{"compound": "CsBaTeF", "space_group": "#129", "method": "PET-MAD-S 1.6+D3(BJ) (machine-learned potential)", "bulk modulus K [GPa]": 26}